Q: What does r2SCAN with spin–orbit coupling give for tetragonal yttrium rhodium germanide (YRh2Ge2) (I4/mmm) (crystal structure from r2SCAN)?
A: The product of bulk resistivity and electron mean free path for current along a, with constant mean free path is 20.4 ×10⁻¹⁶ Ω m², the ρλ along the c axis at constant λ is 11.7 ×10⁻¹⁶ Ω m² and the resistivity × mean free path (constant MFP, based on direction-averaged conductivity) is 16.3 ×10⁻¹⁶ Ω m².

Task: estimate the r2SCAN+rVV10 result for antipolar orthorhombic HfO2 (space group Pbca) in which lanthanum and gadolinium substitute for 3.12% and 3.12% of the cations, respectively, and 1.56% of the oxygen sites are left empty to compensate (relaxed lattice parameters and positions (zero stress), one Hf30LaGdO63 SQS, no configurational averaging).
Answer: Q_Bader(La), mean 2.12 e, Q_Bader(Hf), mean 2.73 e, Q_Bader(Gd), mean 2.21 e and Q_Bader(O), mean -1.37 e

Task: estimate the LAK result for hexagonal Mg2Ni (P6_222) (crystal structure from r2SCAN).
Answer: product of bulk resistivity and electron mean free path for current along a, with constant mean free path 17.4 ×10⁻¹⁶ Ω m², ρλ along the c axis at constant λ 11.8 ×10⁻¹⁶ Ω m² and resistivity × mean free path (constant MFP, based on direction-averaged conductivity) 15.0 ×10⁻¹⁶ Ω m²

Q: What does DFT-PBEsol give for a F interstitial (F_i) in face-centered cubic Ir (at the lowest point of the migration energy curve) (remark: this method missed its lab check)?
A: The isotropic elastic dipole (positive for lattice expansion) is 33.4 eV.

Q: What does HSE06 (relaxed in HSE06) give for an O vacancy with two H inside, in amorphous InZnO (cation ratio In:Zn = 5:1) (E_F = E_C, with ½O2 and ½H2 as reference states) (remark: a learned potential made the glass; not checked against measurements)?
A: The SD of E_form over sites (charge state +2) is 0.36 eV and the SD of E_form over sites (charge state 0) is 0.41 eV.

Q: What does DFT-r2SCAN give for N on O's site in amorphous InGaZnO4 (cooled at 3 K/ps) (at an O site originally bonded to Ga at 1.89 Å, Ga at 1.89 Å, Ga at 1.92 Å) (remark: a learned potential made the glass; not checked against measurements, and a related check on crystals missed; the RPA puts such levels lower in energy; one site in one model; includes a lasting rearrangement of the glass)?
A: The transition level (1+/1-) below E_c is 0.66 eV.

Q: What does r2SCAN+rVV10 give for the (211) surface of antipolar orthorhombic (Pbca) HfO2 (long axis a, bare, lowest termination found) (remark: not checked against measurements)?
A: The surface energy is 1.64 J/m².

Task: estimate the PBEsol on HSE06 geometries result for substitutional Fe on the Hf site (Fe_Hf) in monoclinic hafnium zirconium oxide (HfZrO4) (Pc) (polar orthorhombic phase, Hf and Zr in alternate (001) planes, charge -1, spin 5/2, about C1 symmetry, nucleus: O with 1 Fe at 1.97 Å, 1 Hf at 2.14 Å and 1 Zr at 2.14 Å, 1.97 Å from the atom with the most spin).
Answer: ¹⁷O isotropic hyperfine coupling constant -10.9 MHz, ¹⁷O anisotropic HFCC A_aniso (A∥ = A_iso + 2A_aniso) -1.77 MHz, ¹⁷O C_Q 1.76 MHz and Voronoi spin population of the atom 0.185 electrons

Q: What does optB88-vdW//rev-vdW-DF2 give for the step in which adsorbed CH3C(C)CHC(CH2)CH2 and adsorbed O react to give adsorbed CH3C(C)CC(CH2)CH2 and adsorbed OH on Ru(10-15) (remark: not checked against measurements)?
A: The reaction energy with each species adsorbed separately is 0.56 eV.

Task: estimate the r2SCAN-D4//ωB97X-D3(BJ) result for gaseous MoOBr2 (name: dibromooxomolybdenum) (remark: the singlet is spin-contaminated, so the true gap is probably about twice this).
Answer: E_el(S = 0) − E_el(S = 1) 0.18 eV

Task: estimate the ωB97M-V/SMD//B3LYP-D4 with 12 explicit outer waters result for the aqueous species Al(H3SiO4)(OH)(H2O)4⁺ (octahedral, singlet, ligand bound by 1 O, protonated at O ×3; ligand, in any protonation state: silicate).
Answer: total charge on the outer waters from IAO population analysis 0.29 e

Q: What does DFT-r2SCAN give for a metal with a share of the trapped electrons at an O vacancy holding one H (charge -1; with two electrons trapped on metals) in Ga-Zn-O in the amorphous phase (Ga:Zn at. ratio 1:2) (remark: such values missed their lab check; a learned potential made the glass; some sites include a lasting rearrangement of the glass; most sites are probably less stable than at charge +1)?
A: The ⁷¹Ga QCC magnitude (C_Q), avg. of 4 sites where the metal is Ga is 25.4 MHz, the ⁷¹Ga nuclear quadrupole coupling constant C_Q (smallest absolute value, 4 sites with Ga in that position) is 19.5 MHz, the magnitude of the strongest ⁷¹Ga NMR quadrupolar coupling C_Q among 4 such Ga sites is 32.5 MHz and the 1σ scatter in the magnitude of C_Q(⁷¹Ga) over 4 sites occupied by Ga is 5.4 MHz.

Task: estimate the RPBE on r2SCAN+rVV10 geometries result for Li adatom on a free-standing graphene sheet with a C monovacancy edged by 3 N dopants, one on each rim site (remark: the same calculation in r2SCAN+rVV10 missed its lab check).
Answer: E_bind at the most favourable binding site, free-atom reference, positive when bound 4.39 eV, transition-state energy for penetration relative to the free atom -3.08 eV, energy at the most stable site relative to an adatom on the pristine sheet -3.35 eV and energy relative to an adatom on the pristine sheet at the transition state for passing through -2.05 eV

Task: estimate the transition-state theory on r2SCAN+rVV10 (no better than guessing on published processes) result for the initial uptake of trichloro(cyclopentadienyl)hafnium after the inhibitor bis(dimethylamino)dimethylsilane (100 Pa; a layer with a one-molecule gap in each cell wherever it stays) on bare W(110) versus amorphous SiO2 with 4.1 OH per nm² (precursor at 10 Pa) (remark: this method missed its lab check on sticking probabilities; first steps on ideal surfaces, not a film's selectivity; one patch of a glass that a learned potential made; the slab has a lower form; this approach missed its lab check on selectivity; uptake on SiO2 may be too high; uptake on W(110) may be too high).
Answer: lg of the substrate-to-substrate uptake rate ratio, W(110) divided by SiO2, T = 150 °C 5.3, lg of the substrate-to-substrate uptake rate ratio, W(110) divided by SiO2, T = 250 °C 5.3 and lg of the substrate-to-substrate uptake rate ratio, W(110) divided by SiO2, T = 350 °C 5.3

Q: What does ωB97M-V//r2SCAN+rVV10 give for the reaction O-H* + BuCCH → O-(BuCCH·H)* (BuCCH = 1-hexyne) on a-Al2O3 (7.2 OH/nm²) (in-plane cell area 1.11 nm²) (remark: r2SCAN+rVV10 missed its lab check on barriers; one patch of a glass that a learned potential made; other bonds change too; the slab has a lower form)?
A: The apparent barrier (transition state vs. separated reactants) is 0.78 eV.

Q: What does DFT-HSE06 give for substitutional P on the O site (P_O) in wurtzite BeO (net charge -1 e)?
A: The P self-force constant along the softest principal axis is 29.9 eV/Å², the on-site force constant of P along the intermediate principal axis is 30.0 eV/Å² and the P self-force constant along the stiffest principal axis is 30.0 eV/Å².

Task: estimate the B2GP-PLYP-D3(BJ)//ωB97X-D3(BJ) result for the SF⁺ + SF + 2e⁻ channel in electron ionization of gaseous S2F2 (parent molecule: disulfur difluoride) (remark: not checked against measurements).
Answer: thermodynamic energy threshold E_thr at 0 K 13.26 eV

Task: estimate the ωB97M-V//ωB97X-D3(BJ) result for the oxidative addition Pt(CH3)2(CO)2(g) + H2(g) → PtH2(CH3)2(CO)2(g).
Answer: Eckart-barrier tunneling enhancement factor at the highest saddle point at 100 °C 1.3, Eckart-barrier tunneling enhancement factor at the highest saddle point at 200 °C 1.2, Eckart-barrier tunneling enhancement factor at the highest saddle point at 300 °C 1.1 and Eckart-barrier tunneling enhancement factor at the highest saddle point at 400 °C 1.1

Q: What does r2SCAN+rVV10 give for Be-doped rock-salt MgO (8 Be replacing Mg in 16 formula units) (quasi-random site occupation (one cell), zero-stress geometry) (remark: not checked against measurements; the rock-salt cell is probably only metastable)?
A: The energy with respect to 0.5 rock-salt MgO + 0.5 wurtzite BeO is 474.1 meV per formula unit.

Task: estimate the r2SCAN + transition-state theory with r2SCAN vibrations result for orthorhombic zirconium silicide (ZrSi2) (Cmcm) (0.2 atomic percent excess silicon) (remark: this method missed its lab check on diffusion in compounds; a lower path may exist).
Answer: E_a(Zr, ∥ c, 300 °C) for net transport, non-tracer 4.15 eV, lg D of Zr parallel to c at 100 °C, mass-transport diffusivity rather than tracer diffusivity, D in cm² s⁻¹ -56.6, lg D of Zr parallel to c at 300 °C, mass-transport diffusivity rather than tracer diffusivity, D in cm² s⁻¹ -37.0, lg D of Zr parallel to c at 400 °C, mass-transport diffusivity rather than tracer diffusivity, D in cm² s⁻¹ -31.6, Arrhenius pre-exponential term for net Zr transport diffusivity along [001], not tracer diffusivity 0.3 cm²/s and activation volume for net-transport (non-tracer) diffusion of Zr along the c axis 1.14 atomic volumes

Q: What does RPBE on r2SCAN+rVV10 geometries give for a shorted capacitor of wurtzite Al0.67Sc0.33N (0001) between Pt(111) electrodes (8 cation planes thick, ordered alloy with zigzag chains of the rarer cation, fcc Pt strained to fit the film, single domain, with 1 N added for each outermost cation at its top interface, polarized toward the top interface) (remark: not checked against measurements)?
A: The Φ_n(top interface) − Φ_n(stoichiometric top interface) is -0.46 eV.

Task: estimate the r2SCAN with HSE06 band edges result for a Ru interstitial (Ru_i) in hexagonal La2O3 (P-3m1) (remark: a lower state may be missing; less sure for a partly filled d or f shell; r2SCAN misplaces the host's 4f levels; an unsure finite-size correction; a charge may not be stable; the host's gap may be too narrow).
Answer: transition level (5+/4+) above E_v 1.00 eV, transition level (5+/4+) below E_c 4.29 eV, transition level (4+/3+) above E_v 1.17 eV and transition level (4+/3+) below E_c 4.11 eV

Task: estimate the scalar-relativistic Hartree-Fock result for an isolated pair of neutral B and Ti atoms (lowest electronic state found, relative to the separate atoms) (remark: not checked against measurements).
Answer: E_int at R = 0.1 Å 8170.3 eV, E_int at R = 0.125 Å 5748.3 eV, E_int at R = 0.15 Å 4252.6 eV, E_int at R = 0.2 Å 2530.6 eV, E_int at R = 0.25 Å 1599.0 eV and E_int at R = 0.3 Å 1057.0 eV

Q: What does ωB97X-D3(BJ) give for gaseous LaO (name: lanthanum monoxide)?
A: The net Hirshfeld charge on the La atom is 0.59 e, the net Hirshfeld charge on the O atom is -0.59 e, the Hirshfeld spin population on the La atom is 1.00 and the Hirshfeld spin population on the O atom is 0.00.

Task: estimate the PBE0-D3(BJ)/SMD//B3LYP-D4 with no outer waters result for the half-cell reaction [Ge(OH)5]⁻ + 2 H⁺ + 2 e⁻ ⇌ [Ge(OH)3]⁻ + 2 H2O (aqueous) (remark: the same calculation in ωB97M-V/SMD missed its lab check; the method's mean absolute error on like measurements is 0.38 V).
Answer: standard half-cell reduction potential versus SHE -0.11 V

Q: What does HSE06 + Boltzmann transport with a constant relaxation time give for Zr2Ga (I4/mcm) (r2SCAN structure) (remark: the same calculation in r2SCAN missed its lab check on Hall coefficients for a constant mean free path)?
A: The ordinary R_H (B ∥ a, B → 0, 295 K) is 0.994 ×10⁻¹⁰ m³/C, the ordinary Hall resistivity per unit field ρ_H/B at 295 K for weak B along c (negative for electron-like conduction) is 4.53 ×10⁻¹⁰ m³/C and the ordinary Hall coefficient R_0 in the weak-field limit at 295 K, averaged over directions (negative for electron-like carriers) is 2.17 ×10⁻¹⁰ m³/C.

Q: What does transition-state theory on ωB97M-V//r2SCAN+rVV10 give for the reaction O-H* + RuCp2 → O-Ru(C5H5)* + CpH (RuCp2 = bis(cyclopentadienyl)ruthenium) at a full inhibitor layer of bis(dimethylamino)dimethylsilane (bound by SiMe2(NMe2)2 + H* → SiC4H12N* + C2H7N; 2.1 per nm²), less one molecule per cell, on amorphous SiO2 with 4.1 OH per nm² (1.45 nm² cell, gas at 10 Pa) (remark: not checked against measurements; one patch of a glass that a learned potential made; the reference layer relaxed to a lower form; the slab has a lower form; with estimated vibrations)?
A: The activation energy of the reaction from the adsorbed state, from the local Arrhenius slope at 250 °C is 2.52 eV, the log10 of the rate constant from the adsorbed state in s⁻¹ at 250 °C is -12.7, the log10 of the reverse rate constant in s⁻¹ at 250 °C is 4.4, the E_a,des of the gaseous product at 250 °C (Arrhenius) is 1.06 eV, the log10[k_des(product) (s⁻¹)] at 250 °C is 7.8 and the decadic logarithm of the reaction probability per incident molecule at 250 °C is -22.3.

Q: What does DFT-r2SCAN give for wurtzite-type ZnO with beryllium substituted on 25% of the cation sites (fully relaxed, single Zn36Be12O48 SQS, single domain) (remark: not checked against measurements)?
A: The elastic stiffness C11 is 243 GPa, the elastic stiffness C12 is 129 GPa, the elastic stiffness C13 is 112 GPa, the elastic stiffness C33 is 248 GPa and the elastic stiffness C44 is 52 GPa.

Q: What does r2SCAN on r2SCAN+rVV10 geometries give for a surface Si atom (bonded to 3 N, and to O of the adsorbate; 1.6 Å below the adsorbate-free surface's top heavy atom) beside adsorbed atomic O on bare (0001)-oriented β-Si3N4 surface (adsorbate coverage of 0.67 per nm²) (remark: the surface is metastable, as it has a lower form; a bond of the surface opens)?
A: The atoms-in-molecules (AIM) charge on Si in the ground state is 3.11 e and the Si Bader charge (core-hole state, incl. hole charge) is 3.11 e.

Q: What does PBE0-D3(BJ) give for gaseous SbCl2(NHtBu)?
A: The shortest center-to-ligand Sb-Cl distance is 2.348 Å, the longest Sb-Cl bond length, centre to ligand is 2.389 Å, the R(Sb-N), central atom-ligand is 1.987 Å, the partial charge on the central Sb from IAO population analysis is 1.10 e and the net Bader charge on the Sb center is 1.62 e.

Task: estimate the RPBE result for TiSi2 (Strukturbericht C54), (131) twin boundary, C on Si site (Γ = 1/0.73 atoms/nm², orthorhombic axes labelled so that a < b < c) (remark: not checked against measurements).
Answer: change in Griffith work of interfacial separation per solute atom (Rice-Wang, negative if embrittling), solute at the energetically preferred site on either fracture surface -0.38 eV

Q: What does optB88-vdW//rev-vdW-DF2 give for AlH2Br adsorbed on Al-terminated γ-TiAl(110) (remark: the same calculation in rev-vdW-DF2 missed its lab check on binding energies; a bond is so stretched that an adsorbate may be little more than its pieces)?
A: The harmonic free energy of adsorption at 10 Pa and 200 °C is -0.77 eV, the harmonic free energy of adsorption at 10 Pa and 300 °C is -0.51 eV and the harmonic free energy of adsorption at 10 Pa and 400 °C is -0.24 eV.